Simulation summary

| Compound | Method | C···C distance in the TS, breaking bond [Å] | Rigid-slab imaginary frequency at the first-order saddle point, given as a positive number [1/cm] | q$_{ads}$(TS), net Bader charge [e] | ΔZPE‡ (forward) [eV] |
|---|---|---|---|---|---|
| the reaction cyclo[C(CH)CCHCHCH]* → CHCCHCHCHC* on Pt(111) | rev-vdW-DF2 | 2.02 | 486 | -0.19 | -0.08 |